Simulation summary

Compound; Symmetry; Functional; Plasma energy of the free electrons [eV]
ThRe2Al10; Cmcm; r2SCAN, from the optical spectrum; 2.25
V5GaC2; Immm; r2SCAN, from the optical spectrum; 3.24
ZrTiCo; Imma; r2SCAN, from the optical spectrum; 3.21
La4Zn2O; I4/mmm; r2SCAN, from the optical spectrum; 2.41
La3Ni4; Cmcm; r2SCAN+rVV10, from the optical spectrum; 2.48
V6C5; P3112; r2SCAN, from the optical spectrum; 2.18
Ni3Cu13; C2/m; r2SCAN, from the optical spectrum; 5.92
NiCuAl; Cmcm; r2SCAN, from the optical spectrum; 6.19
Pm2Au5; Ibam; r2SCAN, from the optical spectrum; 3.38
La10Sn4O3; I4/mmm; r2SCAN+rVV10, from the optical spectrum; 3.18
Pb3Sn; P-4m2; r2SCAN+rVV10, from the optical spectrum; 3.05
Y3Cu2Ga9; Immm; r2SCAN, from the optical spectrum; 4.26
MnCuAl2; P4/mmm; r2SCAN, from the optical spectrum; 4.63
PrThPd6; Fm-3m; r2SCAN, from the optical spectrum; 4.28
hexagonal WC; -; r2SCAN, from the optical spectrum; 3.14
Sc5SbSe4; Immm; r2SCAN+rVV10, from the optical spectrum; 4.74
Dy3Al4; Immm; r2SCAN, from the optical spectrum; 3.84
ScHfSb; P4/nmm; r2SCAN+rVV10, from the optical spectrum; 3.44
Ni6Zn2C; Fm-3m; r2SCAN, from the optical spectrum; 2.23
PaPt2Al; P63/mmc; r2SCAN, from the optical spectrum; 3.55
La4Zn3Bi8; I-42m; r2SCAN, from the optical spectrum; 4.36
Ti4CN3; R-3m; r2SCAN, from the optical spectrum; 6.31
ScNi4P3; P4/mmm; r2SCAN, from the optical spectrum; 4.94
DyMgPd; P-62m; r2SCAN, from the optical spectrum; 3.48
La2ZnBi4; P-4m2; r2SCAN, from the optical spectrum; 4.64
Ni5Zn2Si; I4/mmm; r2SCAN, from the optical spectrum; 4.78
Nb4W3Mo2; P-3m1; r2SCAN, from the optical spectrum; 6.90
Sc2Zr3N4; P-3m1; r2SCAN, from the optical spectrum; 2.81
Nb2CS MAX phase; P63/mmc; r2SCAN, from the optical spectrum; 4.96
La4ZnTe3; Cmmm; r2SCAN, from the optical spectrum; 2.02
YIn2Sn; P4/mmm; r2SCAN, from the optical spectrum; 6.77
Ba2IrGa; R3m; r2SCAN, from the optical spectrum; 2.14